| Compound | Space group | Case | Method | Result |
|---|---|---|---|---|
| AlBInN₃ | P3m1 | in the GaAlBN₃ lattice | rev-vdW-DF2 | average nearest-neighbour interatomic distance 1.767 Å; mean distance d_avg of the 3 nearest atoms from the In site 2.015 Å |
| HgMn2SSe2 | Imm2 | on the lattice of HgZn2SSe2 | PBE | average nearest-neighbour interatomic distance 2.472 Å; mean distance d_avg of the 4 nearest atoms from the Mn site 2.479 Å |
| Mo₆NiPt | P4/mmm | in the Fe₆PtNi lattice | PBEsol | average nearest-neighbour interatomic distance 2.477 Å; average first-shell bond length around the Mo site 2.614 Å |
| ordered In₁.₅Al₀.₅O₃ | R3 | under biaxial strain of +2.4% in the (10-10) plane, other dimensions fixed | PBE | average nearest-neighbour interatomic distance 2.045 Å; shortest O–neighbor distance in the first coordination shell 1.949 Å; longest O bond length in the first coordination shell 2.388 Å |
| AsBa₂O₆V | P4/mmm | in the Ba₂SbVO₆ lattice | PBE | average nearest-neighbour interatomic distance 2.151 Å; mean distance d_avg of the 6 nearest atoms from the As site 2.126 Å |
| Cs₂S₂Zn | Ibam | in the Cs₂MnS₂ lattice | LDA | average nearest-neighbour interatomic distance 2.780 Å; mean distance d_avg of the 4 nearest atoms from the Zn site 2.356 Å |
| Al₄Cu₃ | C2/m | in the Ni₃Al₄ lattice | PBEsol | average nearest-neighbour interatomic distance 2.480 Å; mean distance d_avg of the 12 nearest atoms from the Cu site 2.602 Å |
| ordered Sc₀.₈In₀.₂N | C2/m | ε = -1.5% along [010], all other strain components zero | PBEsol | average nearest-neighbour interatomic distance 2.200 Å; shortest In–neighbor distance in the first coordination shell 2.292 Å; longest In bond length in the first coordination shell 2.314 Å |